Within DFT-LDA, W2Sn2S5Te3 (P3m1) (-0.5% biaxial strain in the (0001) plane) is found to have a calculated band gap of 0.00 eV.